Simulation summary

[MACE-MPA-0 (machine-learned potential)] triclinic Bi₂MnS₄ (P1̄, triclinic), Sb on the Mn site (Sb_Mn) (site 2 of 2), 1 in 4 (remark: not the ground state): substitution energy E_sub = 1.12 eV
[DFT-r2SCAN] tetragonal AgPd₆Hf (P4/mmm, tetragonal), Au on the Ag site (Au_Ag), 1 in 4: substitution energy E_sub = -0.23 eV
[DFT (LDA)] HfZr3NbS10 (P3m1), Sb substituting for S (site 7 of 10), 1 in 30 (remark: doubtful: it includes the strain energy of another functional's geometry): substitution energy E_sub = 3.29 eV
[DFT-HSE06] trigonal Nb₂TaN₃ (P3̄m1, trigonal), P on the N site (P_N) (site 4 of 4), 1 in 24: substitution energy E_sub = 3.89 eV